formula, symmetry, system, functional, remark, result
tetragonal ZrO₂, -, "Ni replacing Zr, in the growth that favours it most, with chemical potentials relative to the elements of -1.31 eV for Ni and -8.96 eV for Zr", r2SCAN with HSE06 band edges, an unsure finite-size correction; not checked against measurements, defect formation energy at the valence band maximum (q = +6) -4.97 eV
anosovite-type Ta₃N₅, -, "P replacing N, on the 8f site with 4 Ta neighbours at a mean 2.12 Å, with chemical potentials relative to the elements of -0.37 eV for P and -1.02 eV for N", r2SCAN with HSE06 band edges, an unsure finite-size correction; not checked against measurements, defect formation energy at the valence band maximum (q = +6) -6.08 eV
As2 Se3, C2/m, "Ru interstitial defect, in the growth that favours it most, with chemical potentials relative to the elements of -1.42 eV for Ru", r2SCAN+rVV10 with HSE06 band edges, a lower state may be missing; the defect may not keep this charge in a larger cell; not checked against measurements, defect formation energy at the valence band maximum (q = +4) 1.28 eV
3C-SiC, F-43m, "interstitial Li, in the growth that favours it most, with chemical potentials relative to the elements of -0.17 eV for Li", r2SCAN with HSE06 band edges, a lower state may be missing; not checked against measurements, defect formation energy at the valence band maximum (q = +1) -0.25 eV; defect formation energy at mid-gap 0.87 eV
α-SnO, -, "Ta replacing Sn, in the growth that favours it most, with chemical potentials relative to the elements of -3.77 eV for Ta and 0 eV for Sn", r2SCAN+rVV10 with HSE06 band edges, an unsure finite-size correction; the defect may not keep this charge in a larger cell; not checked against measurements, defect formation energy at the valence band maximum (q = +3) 4.21 eV
anatase TiO₂, I4₁/amd, "Zn replacing Ti, in the growth that favours it most, with chemical potentials relative to the elements of -2.29 eV for Zn and -7.8 eV for Ti", r2SCAN with HSE06 band edges, not checked against measurements, defect formation energy at the valence band maximum (q = +1) 2.57 eV; defect formation energy at the valence band maximum (q = -2) 5.80 eV; defect formation energy at mid-gap 2.17 eV
h-BN, P63/mmc, "Al on B's site, in the growth that favours it most, with chemical potentials relative to the elements of -0.54 eV for Al and 0 eV for B", r2SCAN+rVV10 with HSE06 band edges + a polaron self-interaction correction, not converged with the cell's size; not checked against measurements, defect formation energy at the valence band maximum (q = +1) 2.33 eV
tetragonal BaTiO3, P4mm, "interstitial Cl, in the growth that favours it most, with chemical potentials relative to the elements of -1.52 eV for Cl", r2SCAN with HSE06 band edges, the perfect host is probably unstable at 0 K; a lower state may be missing; the guest may have taken a host atom's site; not checked against measurements, defect formation energy at the valence band maximum (q = +1) 3.48 eV; defect formation energy at the valence band maximum (q = -1) 8.15 eV; defect formation energy at mid-gap 5.13 eV
t-Te, -, "W interstitial defect, in the growth that favours it most, with chemical potentials relative to the elements of -0.34 eV for W", r2SCAN+rVV10 with HSE06 band edges, an unsure finite-size correction; a lower state may be missing; the defect may not keep this charge in a larger cell; not checked against measurements, defect formation energy at the valence band maximum (q = +4) 2.96 eV; defect formation energy at the valence band maximum (q = -2) 4.42 eV
HfO2, Pca21, "Cd on Hf's site, in the growth that favours it most, with chemical potentials relative to the elements of -1.42 eV for Cd and -9.15 eV for Hf", r2SCAN with HSE06 band edges + a polaron self-interaction correction, not checked against measurements, defect formation energy at the valence band maximum (q = -1) 4.57 eV
zircon-type HfSiO₄, -, "B replacing O, with the pure elements as reservoirs", HSE, an unsure finite-size correction; not checked against measurements, defect formation energy at the valence band maximum (q = +5) -7.98 eV
zinc-blende InSb, F-43m, "interstitial Si, in the growth that favours it most, with chemical potentials relative to the elements of 0 eV for Si", r2SCAN+rVV10 with HSE06 band edges + a hydrogenic model with r2SCAN's band mass, an unsure finite-size correction; a lower state may be missing; not checked against measurements, defect formation energy at the valence band maximum (q = +1) 2.26 eV; defect formation energy at the valence band maximum (q = 0) 2.62 eV
wurtzite ZnO, P63mc, "Sr on Zn's site, in the growth that favours it most, with chemical potentials relative to the elements of -2.72 eV for Sr and -0.02 eV for Zn", r2SCAN with HSE06 band edges, not converged with the cell's size; not checked against measurements, defect formation energy at the valence band maximum (q = 0) 0.96 eV; defect formation energy at mid-gap 0.96 eV
B-Ta₂O₅, -, "B interstitial defect, in the growth that favours it most, with chemical potentials relative to the elements of -0.82 eV for B", r2SCAN with HSE06 band edges + a polaron self-interaction correction, a lower state may be missing; not checked against measurements, defect formation energy at the valence band maximum (q = +2) -5.67 eV
ordered Ge₀.₂₅Si₀.₇₅, P4̄m2, "Mo interstitial defect, an ordered alloy, in the growth that favours it most, with chemical potentials relative to the elements of -1.41 eV for Mo", r2SCAN with HSE06 band edges, a lower state may be missing; not converged with the cell's size; not checked against measurements, defect formation energy at the valence band maximum (q = -1) 5.12 eV
GaSb-I, -, "P interstitial defect, with the pure elements as reservoirs", HSE, an unsure finite-size correction; a lower state may be missing; not checked against measurements, defect formation energy at the valence band maximum (q = +1) 2.33 eV; defect formation energy at the valence band maximum (q = -1) 3.26 eV